compound, space group, system, theory, remark, result
Zn₅SeTe₄, I4̄m2, "(100) face, slab thickness = 8.5 Å", r²SCAN, -, specific surface energy 0.32 J m⁻²
Cu₄CoSnSiS₇, P1, -, r2SCANh, not the ground state, theoretical energy band gap 1.32 eV
indium selenide (In₃Se₂), Fdd2, "(100) face, slab thickness = 6.1 Å", r²SCAN, -, theoretical energy band gap 0.00 eV
Y₅Fe₂ intermetallic, C2/c, "(001) face, slab thickness = 10.3 Å", PBEsol, -, electron work function 3.31 eV